Computed values

compound; case; method; remark; result
the reaction Si3H8* → SiH3SiH2* + SiH3* on Si-terminated tetragonal MoSi2(112) precovered with 2.4 (CH3)3CN per nm²; 1.65 nm² cell; RPBE//rev-vdW-DF2; "the barrier may be too high, as the path starts above the reactants' lowest state; the layer rearranges into a higher form than its reference, and a lower one may exist; only an estimate, as no saddle converged; the reactant is unbound in this method, so this means little"; activation barrier from the adsorbed reactant 2.23 eV
reaction Rh(EtCp)(cod)* → Rh(EtCp)* + cod* on Rh(211) precovered with 7.9 O per nm²; 1.78 nm² cell, cod: 1,5-cyclooctadiene; optB88-vdW//rev-vdW-DF2; "the same calculation in rev-vdW-DF2 missed its lab check on clean surfaces' barriers; the layer rearranges into a higher form than its reference, and a lower one may exist; DFT didn't follow the whole path"; "activation barrier from the adsorbed reactant 1.64 eV; energy of the transition state relative to the gas-phase reactant -0.20 eV"
Ru(acac)2(CO)2* → Ru(acac)(CO)2* + acac* on Ru(10-15)/B (10.6 B per nm²); 1.69 nm² cell, acac: acetylacetonate; r²SCAN+rVV10//rev-vdW-DF2; "the same calculation in rev-vdW-DF2 missed its lab check on clean surfaces' barriers; the surface itself rearranges; the barrier may be too high, as the path starts above the reactants' lowest state; the search may have missed a lower arrangement of the layer; DFT didn't follow the whole path"; activation barrier from the adsorbed reactant 0.58 eV
iodine transfer from adsorbed SiHI3 to the Si-terminated HfSi(210) surface (b < c < a setting) to form adsorbed SiHI2; -; RPBE//rev-vdW-DF2; "an adsorbate has partly split; it probably has a faster way to split; further bonds break past the saddle; the top lies below the separated reactants or products"; activation barrier from the adsorbed reactant -0.04 eV
IrH(CO)4(ads) → Ir(CO)4(ads) + H(ads) on Ir(111) at an O precoverage of 7.8 nm⁻²; surface cell area 1.03 nm²; RPBE//rev-vdW-DF2; "the layer rearranges into a higher form than its reference, and a lower one may exist; an adsorbed state may be short-lived; the reactant is unbound in this method, so this means little"; activation barrier from the adsorbed reactant 0.03 eV
reaction MoH2Cp2* → MoH2(Cp)* + (Cp)* on Mo(321); -; rev-vdW-DF2; "this method missed its lab check; an adsorbate's ring lies on the surface, and has nearly left its metal; the saddle has no imaginary mode on a rigid slab; it probably has a faster way to split"; activation barrier from the adsorbed reactant 0.01 eV
dissociation of adsorbed CH3CCH2 into CH3CCH* and H* on Al-terminated NiAl(100); -; RPBE//rev-vdW-DF2; -; activation barrier from the adsorbed reactant 0.57 eV
the reaction AlH2(hfac)* → AlH2* + hfac* on Cu(111); hfac: hexafluoroacetylacetonate; optB88-vdW//rev-vdW-DF2; "the same calculation in rev-vdW-DF2 missed its lab check; a bond is so stretched that an adsorbate may be little more than its pieces; DFT didn't follow the whole path; the top lies below the separated reactants or products"; activation barrier from the adsorbed reactant 1.66 eV
reaction Ni(CH2CHCH2)(Cp)* → Ni(CH2CHCH)(Cp)* + H* on Ni/Si-terminated NiSi(111) precovered with 1.9 (Cp) per nm²; surface cell area 1.54 nm²; optB88-vdW//rev-vdW-DF2; the same calculation in rev-vdW-DF2 missed its lab check on clean surfaces' barriers; "activation barrier from the adsorbed reactant 0.88 eV; energy of the transition state relative to the gas-phase reactant -1.28 eV"
surface reaction Ni(CH3N(CH3)CH2CHN(CH3)CH3)Cl2* = NiCl2* + CH3N(CH3)CH2CHN(CH3)CH3* at Ni(111); -; optB88-vdW//rev-vdW-DF2; "the same calculation in rev-vdW-DF2 missed its lab check; the barrier may be far too high, as the path may not begin at the reactant's lowest pose"; activation barrier from the adsorbed reactant 0.99 eV
the reaction TaBr5* → TaBr4* + Br* on Al-terminated Al3Ta(110) precovered with 17.2 H per nm²; 1.4 nm² cell; rev-vdW-DF2; "this method missed its lab check on clean surfaces' barriers; the surface itself rearranges; the layer rearranges into a higher form than its reference, and a lower one may exist; it may split as it lands; the saddle has no imaginary mode on a rigid slab; the search may have missed a lower arrangement of the layer; may include a further rebuilding of the surface; the saddle is mainly another motion than the bond's breaking"; activation barrier from the adsorbed reactant 0.22 eV
the reaction Ru(Me-amd)2(CO)2* → Ru(Me-amd)(CO)2* + Me-amd* on Al-terminated RuAl(100) precovered with 1.9 CH3CH(CH2)CH3 per nm²; 1.61 nm² cell, Me-amd: N,N'-dimethylacetamidinate; RPBE//rev-vdW-DF2; "the barrier may be far too high, as the path may not begin at the reactant's lowest pose; DFT didn't follow the whole path; the reactant is unbound in this method, so this means little"; activation barrier from the adsorbed reactant 0.83 eV
reaction Al(C2H5)3* → Al(C2H5)2* + C2H5* on Al-terminated γ-TiAl(110) precovered with 8.8 Cl per nm²; surface cell area 1.37 nm²; rev-vdW-DF2; "this method missed its lab check on clean surfaces' barriers; the surface itself rearranges; the layer rearranges into a lower form than its reference; an adsorbed state may be short-lived; counts from the reactant's rearranged layer; the top may be too high, as its layer is in a higher form than the reactant's; the search may have missed a lower arrangement of the layer; may include a further rebuilding of the surface; the layer is metastable"; activation barrier from the adsorbed reactant 0.41 eV
reaction ScCp2Cl* → ScCpCl* + (Cp)* on Al/Sc-terminated Al3Sc(111) precovered with 10.3 H per nm²; surface cell area 2.03 nm²; optB88-vdW//rev-vdW-DF2; "the same calculation in rev-vdW-DF2 missed its lab check on clean surfaces' barriers; DFT didn't follow the whole path"; activation barrier from the adsorbed reactant 1.00 eV
elementary step RhCl3* → RhCl2* + Cl* on RhAl(110) (Al/Rh termination) precovered with 5.9 Cl nm⁻²; surface cell area 1.01 nm²; RPBE//rev-vdW-DF2; "an adsorbed state may be short-lived; the saddle has no imaginary mode on a rigid slab"; activation barrier from the adsorbed reactant 0.07 eV
reaction Al(hfac)(CH3)2* → Al(hfac)(CH3)* + CH3* on Al/Cu-terminated η2-CuAl(001) (axes b < c < a); hfac: hexafluoroacetylacetonate; rev-vdW-DF2; this method missed its lab check; "activation barrier from the adsorbed reactant 0.58 eV; energy of the transition state relative to the gas-phase reactant -2.19 eV"